Crystal & Space group & System & Functional & Remark & Result \\
\hline
zinc indium gallium telluride (ZnInGaTe$_{4}$) & I$\bar{4}$ & - & r2SCAN+rVV10 & doubtful: it includes the strain energy of another functional's geometry & excess enthalpy over a mechanical mixture of I$\bar{4}$ ZnIn$_{2}$Te$_{4}$ and I$\bar{4}$ ZnGa$_{2}$Te$_{4}$ 2.857 meV/atom \\
tin silicide (Sn$_{5}$Si) & P$\bar{3}$m1 & neutral interstitial copper atom, calculated in a cell of 36 atoms & HSE06 & - & calculated energy gap between occupied and unoccupied states 0.000 eV; maximum spin magnetic moment on a single atom 0.065 μB \\
magnesium zinc oxide (MgZnO$_{2}$) & I4$_{1}$/amd & neutral missing oxygen atom, 32 atoms per supercell, pure elements as reference & optB88-vdW & doubtful: it includes the strain energy of another functional's geometry & E$_{form}$ 5.96 eV \\
intermetallic LiHg$_{3}$(0001) surface & P6$_{3}$/mmc & slab thickness = 9.6 Å & vdW-DF-cx & - & E$_{vac}$ − E$_{F}$ 4.03 eV \\